Simulation summary

Compound	Space group	Case	Method	Result
cubic Ga3AlP4	P-43m, #215	Pd_i, alloy with ordered site occupancies	DD-RSH-CAM	distance from the Pd atom to its nearest neighbour, P (charge 0) 2.47 Å
tetragonal InAlP2	P-4m2, #115	Pd_Al	HSE06	distance from the Pd atom to its nearest neighbour, P (charge +1) 2.32 Å; displacement of the Pd atom from the lattice site (charge +1) 0.27 Å; distance from the Pd atom to its nearest neighbour, P (charge 0) 2.33 Å; displacement of the Pd atom from the lattice site (charge 0) 0.25 Å; distance from the Pd atom to its nearest neighbour, P (charge -1) 2.38 Å; displacement of the Pd atom from the lattice site (charge -1) 0.01 Å